- hafnium zirconium palladium phosphide (Hf2ZrPd4P4) (space group Pm): DFT-r2SCAN electrons per atom (filled shells, P 3p) 3.8, band centre from the Fermi level (filled shells, P 3p) -4.38 eV
- barium titanium oxide (BaTi10O20) (space group P-1): r2SCAN+U electrons per atom (filled shells, Ba 5p) 5.9, band centre from the valence band top (filled shells, Ba 5p) -13.45 eV, electrons per atom (filled shells, Ti 3d) 1.9, band centre from the valence band top (filled shells, Ti 3d) -5.58 eV, electrons per atom (filled shells, O 2p) 4.9, band centre from the valence band top (filled shells, O 2p) -4.98 eV
- Ti2InGa intermetallic (space group P4/mmm): DFT-r2SCAN electrons per atom (filled shells, Ga 4s) 1.1, band centre from the Fermi level (filled shells, Ga 4s) -6.83 eV, electrons per atom (filled shells, Ga 4p) 2.5, band centre from the Fermi level (filled shells, Ga 4p) -3.09 eV
- lithium protactinium iodide (Li2PaI8) (space group C2/m): r2SCAN+rVV10 electrons per atom (filled shells, Pa 6d) 2.8, electrons per atom (filled shells, Pa 5f) 1.7, band centre from the Fermi level (filled shells, Pa 5f) -2.29 eV, electrons per atom (filled shells, I 5p) 5.2, band centre from the Fermi level (filled shells, I 5p) -2.66 eV
- cadmium zinc telluride (CdZnTe2) (space group I-42d): r2SCAN+rVV10 electrons per atom (filled shells, Cd 4d) 10, band centre from the valence band top (filled shells, Cd 4d) -8.40 eV, electrons per atom (filled shells, Zn 3d) 10, band centre from the valence band top (filled shells, Zn 3d) -6.81 eV, electrons per atom (filled shells, Te 5s) 1.9, band centre from the valence band top (filled shells, Te 5s) -11.00 eV
- C8H10N4O5 (space group P-1): r2SCAN+rVV10 electrons per atom (filled shells, C 2p) 2.5, band centre from the valence band top (filled shells, C 2p) -5.36 eV, electrons per atom (filled shells, H 1s) 0.6, band centre from the valence band top (filled shells, H 1s) -6.48 eV, electrons per atom (filled shells, O 2p) 4.6, band centre from the valence band top (filled shells, O 2p) -2.83 eV
- LiAcOTe (space group P4/nmm): DFT-r2SCAN electrons per atom (filled shells, Ac 6d) 1.3, band centre from the valence band top (filled shells, Ac 6d) -2.75 eV, electrons per atom (filled shells, Ac 5f) 0.4, band centre from the valence band top (filled shells, Ac 5f) -2.22 eV, electrons per atom (filled shells, O 2p) 4.6, band centre from the valence band top (filled shells, O 2p) -2.61 eV
- Ni5Ir4Ga4 (space group I4/m): DFT-r2SCAN electrons per atom (filled shells, Ni 3d) 8.8, band centre from the Fermi level (filled shells, Ni 3d) -1.94 eV, electrons per atom (filled shells, Ir 5d) 8.0, band centre from the Fermi level (filled shells, Ir 5d) -3.40 eV, electrons per atom (filled shells, Ga 4s) 1.1, band centre from the Fermi level (filled shells, Ga 4s) -7.75 eV
- silver hafnium telluride (Ag3HfTe4) (space group P-43m): r2SCAN+rVV10 electrons per atom (filled shells, Te 5p) 4.5, band centre from the Fermi level (filled shells, Te 5p) -2.12 eV
- strontium pyroniobate (space group Cmcm): DFT-r2SCAN electrons per atom (filled shells, Nb 4d) 2.5, band centre from the valence band top (filled shells, Nb 4d) -3.65 eV, electrons per atom (filled shells, O 2p) 5.0, band centre from the valence band top (filled shells, O 2p) -2.18 eV
- lanthanum ruthenium aluminum germanide (LaRuAl4Ge2) (space group P4/mmm): DFT-r2SCAN electrons per atom (filled shells, La 5d) 2.1, band centre from the Fermi level (filled shells, La 5d) -3.10 eV, electrons per atom (filled shells, La 4f) 0.2, band centre from the Fermi level (filled shells, La 4f) -1.62 eV, electrons per atom (filled shells, Ru 4d) 7.8, band centre from the Fermi level (filled shells, Ru 4d) -2.64 eV
- RbCrSn2Cl8 (space group P-1): r2SCAN+U+rVV10 electrons per atom (filled shells, Sn 5p) 1.4, electrons per atom (filled shells, Cl 3p) 5.5, band centre from the valence band top (filled shells, Cl 3p) -2.54 eV
- KMgCl3·6H2O (space group C2/c): DFT-r2SCAN electrons per atom (filled shells, Cl 3p) 5.7, band centre from the valence band top (filled shells, Cl 3p) -0.21 eV
- praseodymium iridium boride (PrIr3B2) (space group P6/mmm): DFT-r2SCAN electrons per atom (filled shells, Pr 5d) 2.2, band centre from the Fermi level (filled shells, Pr 5d) -3.35 eV, electrons per atom (filled shells, Ir 5d) 7.8, band centre from the Fermi level (filled shells, Ir 5d) -3.67 eV, electrons per atom (filled shells, B 2p) 2.5, band centre from the Fermi level (filled shells, B 2p) -4.97 eV
- uranium scandium antimonide (U3ScSb5) (space group P63/mcm): r2SCAN+rVV10 electrons per atom (filled shells, U 6d) 2.6, electrons per atom (filled shells, U 5f) 3.0, band centre from the Fermi level (filled shells, U 5f) -0.83 eV, electrons per atom (filled shells, Sc 3d) 1.9, band centre from the Fermi level (filled shells, Sc 3d) -2.20 eV, electrons per atom (filled shells, Sb 5s) 1.5
- La4Pt3Cu (space group Pm): DFT-r2SCAN electrons per atom (filled shells, La 5d) 2.1, band centre from the Fermi level (filled shells, La 5d) -2.43 eV, electrons per atom (filled shells, La 4f) 0.2, band centre from the Fermi level (filled shells, La 4f) -2.42 eV, electrons per atom (filled shells, Pt 5d) 8.9, band centre from the Fermi level (filled shells, Pt 5d) -3.44 eV